{"formula": "polar Pca2₁ Hf0.5Zr0.5O2 containing La on 6.25% of cation sites together with compensating O-site vacancies on 1.56% of O sites", "case": "in-plane cell vectors of the polar phase's (001) plane scaled by -3% biaxial strain, own orientation of lowest energy, one special quasi-random Hf15Zr15La2O63 cell", "xc": "r2SCAN+rVV10", "effective coordination number of La": 6.4, "mean bond length of La [Å]": 2.385, "effective coordination number of Hf": 6.7, "mean bond length of Hf [Å]": 2.124, "effective coordination number of Zr": 6.5, "mean bond length of Zr [Å]": 2.133}
{"formula": "gas-phase dissociative electron attachment e⁻ + HfF3(NMe2) → HfF2(NMe2)⁻ + F", "xc": "B2GP-PLYP-D3(BJ)//ωB97X-D3(BJ)", "remark": "not checked against measurements", "thermochemical threshold energy at 0 K [eV]": 6.13}
{"formula": "cobalt silicide CoSi2", "sg": "Fm-3m, #225", "case": "silver replacing cobalt, rich conditions defined by equilibrium with the elemental solids or by vacancy formation energies falling to zero, other intermetallic or compound phases disregarded", "xc": "RPBE on r2SCAN geometries", "remark": "not checked against measurements", "solution energy (Co-rich, Ag from bulk Ag) [eV]": 2.85, "solution energy (Si-rich, Ag from bulk Ag) [eV]": 1.61}
{"formula": "gas-phase dissociative electron attachment e⁻ + Ge(SMe)4 → Ge(SMe)3 + SMe⁻", "xc": "ωB97M-V//ωB97X-D3(BJ)", "remark": "not checked against measurements", "thermochemical threshold energy at 0 K [eV]": 1.30}
{"formula": "ScAl7N8", "sg": "Cm", "case": "interstitial B, an ordered alloy", "xc": "DD-RSH-CAM", "distance from the B atom to its nearest neighbour, N (charge +3) [Å]": 1.46, "distance from the B atom to its nearest neighbour, N (charge +2) [Å]": 1.53, "distance from the B atom to its nearest neighbour, N (charge +1) [Å]": 1.59, "distance from the B atom to its nearest neighbour, N (charge 0) [Å]": 1.35, "distance from the B atom to its nearest neighbour, N (charge -1) [Å]": 1.40, "distance from the B atom to its nearest neighbour, N (charge -2) [Å]": 1.44}
{"formula": "CoCp(CO)2 adsorbed on bare α-quartz SiO2(0001), closed by siloxane bridges", "case": "coverage 0.70 per nm², intact", "xc": "r2SCAN+rVV10", "shortest nonbonded distance from adsorbate Co to surface Si [Å]": 3.98, "largest change in Co-C bond length on adsorption [Å]": 0.028, "largest change in C-C bond length on adsorption [Å]": 0.019}
{"formula": "amorphous In-Zn oxide (In:Zn = 1:1)", "case": "In atom (with a share of the trapped electrons; neighbours O at 2.10, 2.27 and 2.35 Å; H at 2.28 Å; nearest metal In at 2.92 Å; 1.86 Å from the defect) at an O vacancy holding one H (charge -1; as H on metal; the missing O was bonded to 4 In; nearest metals In at 1.9 Å, In at 2.1 Å, In at 2.3 Å, In at 2.6 Å and Zn at 3.1 Å)", "xc": "r2SCAN", "remark": "a learned potential made the glass; it may ionize in a larger cell; metals trap two of the electrons, and in HSE06 such forms are almost never as stable as charge +1", "gain of s electrons in the atom's sphere (relative to the same atom without the defect)": 0.24}
{"formula": "a-Al2O3 slab with 7.2 surface OH per nm²", "case": "reaction O-H* + MoCl5 → O-MoCl4* + HCl at a full inhibitor layer of ethanethiol (bound by EtSH + OH* → C2H5S* + H2O; 4.5 per nm²), 1.11 nm² surface unit cell, gas-phase pressure of 10 Pa", "xc": "transition-state theory on HSE06-D3(BJ)//r2SCAN+rVV10", "remark": "not checked against measurements; an unconfirmed saddle; one patch of a glass that a learned potential made; the slab has a lower form; with estimated vibrations", "log10 of the rate constant of the reaction from the adsorbed state in s⁻¹ (400 °C)": -3.0}
{"formula": "β-Si3N4(0001) surface terminated with 6.0 NH2 and 6.0 NH per nm²", "case": "band of the antisymmetric N-H stretch of weakly hydrogen-bonded NH2 bonded to Si (one mode per cell) at the reacting site after the step N-H* + SiH3(NiPr2) → N-SiH3* + HNiPr2, cell area 1.5 nm²", "xc": "r2SCAN+rVV10", "remark": "such values missed their lab check in r2SCAN+rVV10; the product may have lower forms; rough for a hydrogen-bonded group", "anharmonic wavenumber (Morse estimate) [cm-1]": 3441}
{"formula": "aqueous [In(H2PO4)2(H2O)4]⁺", "case": "octahedral, singlet, ligand bound by 2 phosphoryl O, protonated at phosphoryl O ×4; ligand, in any protonation state: phosphate", "xc": "ωB97M-V/SMD//B3LYP-D4 with no outer waters", "lowest Wiberg bond order from In to the ligand's phosphoryl O": 0.41, "highest Wiberg bond order from In to the ligand's phosphoryl O": 0.42, "lowest Wiberg bond order from In to water": 0.29, "highest Wiberg bond order from In to water": 0.32}
{"formula": "amorphous multicomponent oxide with In, Ga and Zn cations in a mole ratio of 4:1:1", "case": "H atom (neighbours Zn at 1.74 Å (which has 3 O), In at 2.32 Å (5 O), In at 2.37 Å (5 O); nearest O at 2.50 and 2.64 Å) at interstitial H (charge -1; as H on metal; nearest metals Zn at 1.7 Å, In at 2.3 Å, In at 2.4 Å, In at 2.5 Å and In at 3.0 Å)", "xc": "HSE06 on r2SCAN geometries", "remark": "such values missed their lab check, which had only other elements; a learned potential made the glass; usually not the lowest form at this charge; includes a lasting rearrangement of the glass", "quadrupole coupling C_Q of ²H [MHz]": 0.034, "field-gradient asymmetry η": 0.13}
{"formula": "polar orthorhombic (Pca21) Hf0.5Zr0.5O2 with Y on 3.12% of the cation sites, Sc on 3.12% of the cation sites and compensating vacancies on 1.56% of the O sites", "case": "stress-free, one quasi-random Hf15Zr15YScO63 cell, uniform polarization reversal with the polar and spacer layers swapping roles", "xc": "r2SCAN+rVV10", "mean travel of the anions relative to the cations [Å]": 0.547, "effective charge of an anion over its travel [e]": -1.96}
{"formula": "stack of MoS2, MoS2 and WS2 (bottom to top) in AbA BcB CaC stacking", "case": "sites labeled bottom to top, uppercase for anions and lowercase for cations, strained to the same lattice parameter", "xc": "HSE06 on r2SCAN+rVV10 geometries", "remark": "not checked against measurements", "calculated band gap [eV]": 1.49}
{"formula": "metathesis reaction WBr5 + BH3 → WHBr4 + BH2Br in the gas phase", "xc": "PW6B95-D3(BJ)//ωB97X-D3(BJ)", "remark": "not checked against measurements; strong spin-orbit coupling is left out", "reaction enthalpy at 298 K [kJ/mol]": -8.2}
{"formula": "N,N'-dimethylacetamidinate (Me-amd) adlayer on Al/Ni-terminated NiAl(110)", "case": "0.94 nm² cell, Me-amd: N,N'-dimethylacetamidinate", "xc": "rev-vdW-DF2", "work function (4.3 per nm²) [eV]": 2.29, "mean Bader charge per adsorbate (4.3 per nm²) [e]": -0.96}
{"formula": "CH3NCH2 adsorbed on W(110)", "xc": "rev-vdW-DF2", "remark": "this method missed its lab check", "adsorption energy (negative if bound) [eV]": -2.82, "formation energy (against CH4(g), NH3(g) and H2(g)) [eV]": 0.28}